Computed values

crystal	symmetry	system	functional	result
monoclinic Pb5Sn2Se7(001) slab	C2/m	9.5-Å-thick slab	HSE06	computed minimum direct band gap 0.954 eV
AcOH	R-3m	(10-10) surface, 3.6 Å film	HSE06	computed band-gap energy 3.94 eV